Simulation summary

Task: estimate the HSE06+D3(BJ) result for an O vacancy with added F near the interface of amorphous Al2O3 on monolayer MoS2 (at a depth of 1.5 Å in amorphous Al2O3 from interface 1) (remark: one site in one model; shallow levels aren't counted).
Answer: stable charge across the gap of monolayer MoS2 1 e